With DFT-PBEsol, we obtain for orthorhombic FeMn3Y2Ge4 (space group C222, no. 21) an enthalpy of formation of -0.53 eV per atom.

With BEEF-vdW, we obtain for the point defect Zn(Sn) (site 4 of 4) in trigonal Sn8AgAu4Pd3 (space group P-3m1, no. 164) (1 in 24) a density of states N(E) averaged over approximately E_F ± 0.4 eV of 0.384 states/eV per atom.

Calculations on orthorhombic ordered CdS0.5Se0.5(010) surface (space group Pmmn, no. 59) (11.0 Å film) with DFT-r2SCAN yield a mean nearest-neighbour distance of 2.714 angstrom, a slab thickness between the outermost nuclei of 8.646 angstrom and a shortest nearest-neighbor distance of 2.641 angstrom.

With DFT-PBEsol, we obtain for In substituting for Cd (site 1 of 2) in MgCd3Te4 (space group I-42m) (1 in 12) (remark: doubtful) a net spin magnetisation per cell of 0.500 Bohr magnetons and a maximum local spin moment of 0.114 Bohr magnetons.

Calculations on the point defect As(Se) (site 1 of 4) in monoclinic Pb7S3Se4 (space group Cm, no. 8) (1 in 12) with DFT-r2SCAN (remark: doubtful) yield a substitution energy of 1.84 eV.

With DFT-HSE06, we obtain for the point defect As(Si) (site 2 of 3) in tetragonal ZnPd3Sr2Si4 (space group P-4m2, no. 115) (12.5% As) a density of states N(E) averaged over approximately E_F ± 0.4 eV of 0.348 states/eV per atom.

Calculations on orthorhombic Al6Ag6Y2La (space group Fmmm, no. 69) with PET-OMat-S (machine-learned potential) yield a VRH shear modulus G of 15.85 GPa, a Hill Young's modulus E_H of 44.59 GPa, a highest phonon frequency at q = 0 for the cell used in the calculation of 276.8 cm-1, an energy relative to the composition-weighted average of YAg2Al2 and LaAg2Al2 in their I4/mmm forms of 2.229 meV/atom, a ν_VRH of 0.407 and an isotropic aggregate V_P of 4.102 km/s.

Calculations on a film with its surfaces parallel to the (001) planes of Co2Mo (about 8 Å thick ({0001} on the underlying hexagonal axes), with Ni for the outermost Co) with DFT-HSE06 yield a net magnetization of 0.85 μ_B/atom.

Calculations on the point defect Ge(C) (3-fold site) in monoclinic CsC2N5 (space group C2/c, no. 15) (25% Ge) with DFT-HSE06 yield a computed largest energy gap near the Fermi level of 3.652 eV and a computed occupied-unoccupied gap of 3.652 eV.

With vdW-DF3-opt1, we obtain for orthorhombic Cu5Pd6Ta(010) surface (space group Cmmm, no. 65) (17.6 Å film) a density of states N(E) averaged over approximately E_F ± 0.2 eV of 0.322 states/eV per atom.

With DFT-r2SCAN, we obtain for the point defect N(C) (next to 6 Ta) in rhombohedral ordered Ta0.5Nb0.5C (space group R-3m, no. 166) (25% N) a density of states N(E) averaged over approximately E_F ± 0.4 eV of 0.313 states/eV per atom.

With DFT-HSE06, we obtain for hexagonal ordered Cs0.5Rb0.5LaO2(11-20) surface (space group P-6m2, no. 187) (9.3 Å film) an IP of 3.19 eV.